Calculated properties

Calculations on Zr$_{7}$Pd$_{13}$ (C2/m) with DFT-r2SCAN yield a density of 9.69 g/cm³, an energy above competing phases of 28 meV/atom, a cohesive energy of 5.42 eV/atom and a states at Fermi level of 0.47 per eV per atom.

With r2SCAN+rVV10, we obtain for ordered In$_{0.5}$Al$_{0.5}$I$_{2}$ (I-4) a density of 4.38 g/cm³, an energy above competing phases of 36 meV/atom and a cohesive energy of 2.69 eV/atom.

With r2SCAN+rVV10, we obtain for Lu2ThZrSb2 (P2221) a density of 9.62 g/cm³, a cohesive energy of 5.30 eV/atom and a states at Fermi level of 0.491 per eV per atom.

Calculations on HoNiSb$_{2}$ (P4/nmm) with DFT-r2SCAN yield a density of 8.84 g/cm³, an energy above competing phases of 71 meV/atom and a states at Fermi level of 0.56 per eV per atom.

Calculations on Ba2Ge2H (Pmmn) with r2SCAN+rVV10 yield a density of 5.08 g/cm³, an energy above competing phases of 55 meV/atom, a cohesive energy of 3.62 eV/atom and a states at Fermi level of 0.41 per eV per atom.

With DFT-r2SCAN, we obtain for Mn$_{18}$Al$_{24}$Pb$_{5}$ (P4/mmm) a density of 5.92 g/cm³, an energy above competing phases of 33 meV/atom, a cohesive energy of 3.61 eV/atom and a states at Fermi level of 0.42 per eV per atom.

With DFT-r2SCAN, we obtain for CsSrF3 (Pm-3m) a density of 4.26 g/cm³, an energy above competing phases of 18 meV/atom and a cohesive energy of 4.69 eV/atom.

Calculations on ZrTiAs (I4/mmm) with DFT-r2SCAN yield a density of 6.69 g/cm³, an energy above competing phases of -85 meV/atom, a cohesive energy of 5.51 eV/atom and a states at Fermi level of 0.47 per eV per atom.